Calculated properties

* 4H-SiC (P63mc, hexagonal), Cl-for-C substitution (Cl_C), substitutional site 2b, coordination number 4 with Si ligands, mean bond length at the site 1.88 Å: DD-RSH-CAM transition level above valence band (+3/+2) 1.91 eV, transition level below conduction band (+3/+2) 1.43 eV, transition level above valence band (0/-1) 2.94 eV, transition level below conduction band (0/-1) 0.40 eV
* m-HfO2, Sn-for-Hf substitution (Sn_Hf), lowest-energy configuration for each charge state: DD-r2SCAN (remark: not checked against measurements) transition level above valence band (+1/0) 0.64 eV, pressure coefficient of the transition level's height above the valence band (+1/0) -3 meV/GPa, pressure coefficient of the transition level's depth below the conduction band (+1/0) 11 meV/GPa
* InGaZnO4 (P2/m, monoclinic), Al–N complex (Al_Zn–N_O), cation-ordered phase, lowest-total-energy configuration at each defect charge: DFT-r2SCAN (remark: its two charges lie on unlike sites or axes; not checked against measurements) transition level above valence band (+1/0) 0.51 eV, pressure coefficient of the transition level's height above the valence band (+1/0) -22 meV/GPa, pressure coefficient of the transition level's depth below the conduction band (+1/0) 42 meV/GPa
* W on Se's site in free-standing monolayer 2H-WSe2: r2SCAN+rVV10 (remark: such values missed their lab check) transition level above valence band (0/-1) 1.27 eV, transition level below conduction band (0/-1) 0.43 eV, transition level relative to the vacuum level (0/-1) -4.07 eV
* InAl7N8 (Cm), Cr on Al's site, an ordered alloy, on the 4b site with 4 N neighbours at a mean 1.89 Å: r2SCAN with HSE06 band edges (remark: less sure for a partly filled d or f shell; the host's gap may be too narrow; this method missed its lab check) transition level above valence band (+2/+1) 0.74 eV, transition level below conduction band (+2/+1) 3.79 eV, transition level above valence band (+1/0) 2.66 eV, transition level below conduction band (+1/0) 1.87 eV, transition level above valence band (0/-1) 3.89 eV, transition level below conduction band (0/-1) 0.64 eV
* I_S in free-standing monolayer 2H-MoS2: DFT-HSE06 (remark: a charge is only barely stable; such values missed their lab check) transition level above valence band (0/-1) 2.21 eV, transition level below conduction band (0/-1) 0.02 eV, transition level relative to the vacuum level (0/-1) -4.17 eV
* LiNbO3-type LiTaO3, W interstitial (W_i): r2SCAN with HSE06 band edges (remark: a lower state may be missing; spin-orbit coupling matters here, and is left out; less sure for a partly filled d or f shell; an unsure finite-size correction; the host's gap is unsure; the guest may have taken a host atom's site) transition level above valence band (+6/+5) 3.07 eV, transition level below conduction band (+6/+5) 2.37 eV, transition level above valence band (+5/+4) 3.40 eV, transition level below conduction band (+5/+4) 2.04 eV, transition level above valence band (+4/+3) 3.69 eV, transition level below conduction band (+4/+3) 1.75 eV
* Si2N2O (Cmc21, orthorhombic), O vacancy (V_O), M_tot = 1 μ_B at q = +1, M_tot = 0 μ_B at q = 0: HISS (remark: one charge is never the lowest (negative U); this method missed its lab check) transition level above valence band (+1/0) 1.54 eV, transition level below conduction band (+1/0) 5.89 eV
* wurtzite GaN, Si–H complex (Si_Ga–H_i), lowest-energy configuration for each charge state: DFT-r2SCAN (remark: the pair may not be bound; not checked against measurements) transition level above valence band (+2/0) 1.73 eV, pressure coefficient of the transition level's height above the valence band (+2/0) -18 meV/GPa, pressure coefficient of the transition level's depth below the conduction band (+2/0) 53 meV/GPa
* tetragonal BaTiO3 (P4mm, tetragonal), C interstitial (C_i): G0W0@r2SCAN + r2SCAN relaxation energies (remark: the perfect host is probably unstable at 0 K; a charge may not be stable; a lower state may be missing; the host's gap is unsure; the carriers probably lie mostly on the host's atoms; a doubtful quasiparticle; not converged with the cell's size; not checked against measurements) transition level above valence band (-1/-2) 3.21 eV
* gamma-InSe (R3m, rhombohedral), Br-for-Se substitution (Br_Se), substitutional site 3a, coordination number 3 with In ligands, mean bond length at the site 2.65 Å: HSE06 + a hydrogenic model with r2SCAN's band mass (remark: this method missed its lab check) transition level above valence band (+1/0) 1.14 eV, transition level below conduction band (+1/0) 0.02 eV
* α-Al2O3 (R-3c, rhombohedral), Rh-for-Al substitution (Rh_Al): DFT-HSE06 (remark: less sure for a partly filled d or f shell; the host's gap may be too narrow) transition level above valence band (+1/0) 1.59 eV, transition level below conduction band (+1/0) 6.52 eV, transition level above valence band (0/-1) 5.34 eV, transition level below conduction band (0/-1) 2.77 eV, transition level above valence band (-1/-2) 6.15 eV, transition level below conduction band (-1/-2) 1.96 eV
* MgO (Fm-3m, cubic), N-for-O substitution (N_O): DD-RSH-CAM (remark: the carriers may be the host's own; a charge may not be stable; the host's gap may be too wide; this method missed its lab check) transition level above valence band (+3/+1) 1.64 eV, transition level below conduction band (+3/+1) 6.89 eV
* interstitial oxygen in amorphous indium gallium zinc oxide (In:Ga:Zn = 1:3:2), site with a peroxo group for q = 0, binding Ga (1.87 Å) and two Zn (2.06, 2.44 Å) through one O, and two Zn (1.94, 1.99 Å) through the other: DFT-r2SCAN (remark: a learned potential made the glass; not checked against measurements, and a related check on crystals missed; one site in one model) transition level above valence band (0/-2) 0.80 eV
* c-Si, Au–H complex (Au_Si–H_i), M_tot = 2 μ_B at q = 0, M_tot = 1 μ_B at q = -1: DFT-r2SCAN (remark: the spin is unsure; this method missed its lab check) transition level above valence band (0/-1) 0.44 eV, transition level below conduction band (0/-1) 0.33 eV
* ordered Hf0.5Zr0.5O2 (P21, monoclinic), C-for-Zr substitution (C_Zr), ordered alloy: r2SCAN with HSE06 band edges (remark: an unsure finite-size correction; the carriers may be the host's own; a charge may not be stable; the host's gap may be too narrow) transition level above valence band (-3/-4) 5.31 eV, transition level below conduction band (-3/-4) 0.39 eV